Calculated properties

Si vacancy with added 4 H near the interface of SiO2 on the polar faces of 4H-SiC, 0.7 Å from the SiO2/4H-SiC(0001) Si-face interface (interface 1), on the 4H-SiC side | DFT-r2SCAN (remark: one site in one model; this method missed its lab check) | length of the O-H bond, charge 0: 0.963 Å | ωe of the O-H stretch, charge state 0: 3797 cm⁻¹ | anharmonic ν̃(O–H) stretch, charge state 0: 3624 cm⁻¹ | harmonic ω(O-D) at charge state 0: 2764 cm⁻¹ | anharmonic O-D LVM wavenumber, q = 0: 2672 cm⁻¹
Ga vacancy with added 2 H near the interface of amorphous Al2O3 on amorphous InGaZnO4, 2.2 Å into the a-InGaZnO4 from interface 1 | DFT-r2SCAN (remark: one site in one model; this method missed its lab check) | length of the O-H bond, charge +1: 0.996 Å | ωe of the O-H stretch, charge state +1: 3122 cm⁻¹ | anharmonic ν̃(O–H) stretch, charge state +1: 2755 cm⁻¹ | harmonic ω(O-D) at charge state +1: 2273 cm⁻¹ | anharmonic O-D LVM wavenumber, q = +1: 2083 cm⁻¹
Ge dangling bond (backed by two Si and one Ge) with added OH near the interface of SiO2 on relaxed Si0.5Ge0.5(001), within Si0.5Ge0.5, 1.4 Å from interface no. 1 | DFT-r2SCAN (remark: one site in one model; its depth differs with its charge; this method missed its lab check) | length of the O-H bond, charge 0: 0.965 Å | ωe of the O-H stretch, charge state 0: 3694 cm⁻¹ | anharmonic ν̃(O–H) stretch, charge state 0: 3478 cm⁻¹ | harmonic ω(O-D) at charge state 0: 2689 cm⁻¹ | anharmonic O-D LVM wavenumber, q = 0: 2575 cm⁻¹
near-interface O vacancy complexed with 2 H atoms at o-HfO2(100)/a-SiO2, 0.3 Å from interface 1, on the orthorhombic HfO2 side | DFT-r2SCAN (remark: one site in one model; this method missed its lab check) | length of the O-H bond, charge +2: 0.980 Å | ωe of the O-H stretch, charge state +2: 3384 cm⁻¹ | anharmonic ν̃(O–H) stretch, charge state +2: 3083 cm⁻¹ | harmonic ω(O-D) at charge state +2: 2463 cm⁻¹ | anharmonic O-D LVM wavenumber, q = +2: 2305 cm⁻¹